Simulation summary

Tb₆OsO₁₂ [R-3]
functional: r²SCAN
density: 8.54 g/cm³
energy above competing phases: -21 meV/atom

SrCoSc2S6 [Cm]
functional: the learned potential PET-OMATPES, at its own relaxed structure and not DFT's
volume in a learned potential, at its own relaxed structure: 19.70 Å³ per atom
formation energy in a learned potential, at its own relaxed structures: -1.671 eV per atom
energy above rivals in a learned potential, at its own relaxed structures: 74 meV per atom

PbSnS₂ [R-3m], (01-18) slab
functional: r2SCAN+rVV10
remark: perhaps lowered by a distortion
surface energy: 0.3 J/m²

Sn₂RuSe₆ [R-3]
functional: r2SCAN+rVV10
calculated least direct gap: 0.49 eV